Calculated properties

InAlP2 [P41212]
functional: HSE06 hybrid DFT
computed band gap: 2.33 eV
lab value: Al0.5In0.5P (alloy, F-43m): smallest direct gap 2.61 eV (film, 6e+17 carriers per cm³, p-type cladding layer in laser structure, photoreflectance)

Ta29AsN50 [Cm]
functional: r2SCAN meta-GGA
shear modulus: 103 GPa
Young's modulus: 270 GPa

Re6C2N [Cmcm]
functional: r2SCAN meta-GGA
volume: 11.5 Å³/atom

(014)-oriented Ti4GeSi3 surface [P21/m]
functional: r2SCAN meta-GGA
work function: 4.41 eV

(CO2)2(SO3) [C2]
functional: r2SCAN+rVV10
net magnetic moment: 0.00 μB/atom

BaMg2N2 [P-3m1]
functional: r2SCAN+rVV10
volume: 15.6 Å³/atom

Bi8As8O23 [P1], V_Bi^{0} defect
functional: r2SCAN+rVV10
change of the net moment by a vacancy: 1 μB

(0001)-oriented ThCu2As2 surface [P-3m1]
functional: r2SCAN meta-GGA
surface energy: 0.48 J/m2

Li2GeSe3 [Cmc21]
functional: r2SCAN+rVV10
formation energy: -0.89 eV/atom

Fe2TcIn [Cmcm]
functional: r2SCAN meta-GGA
remark: the magnetic order is undecided
largest atomic moment: 2.96 μB
magnetisation: 1.02 T
size of the spin polarisation at Fermi level: 31 %
lead of parallel spins over the best other order: 0.0 meV per magnetic atom

cubic HfV2O7 [Pa-3]
functional: r2SCAN+U
formation energy: -2.82 eV/atom

Ag15Ge2P15N32 [I-4]
functional: HSE06 hybrid DFT
net magnetic moment: 0.00 μB/atom

Ti5V4C6 [C2/m], neutral C vacancy, C-rich
functional: r2SCAN meta-GGA
formation energy: 1.71 eV

CaYNiGa3 [P-4m2]
functional: DFT (PBEsol)
volume: 19.9 Å³/atom

VMoC [Pna21]
functional: DFT (PBEsol)
formation energy: -0.40 eV/atom

KLiCuPO4 [P1]
functional: r2SCAN meta-GGA
depth of the self-trapped hole's level: 2.87 eV
hole self-trapping energy: 1.53 eV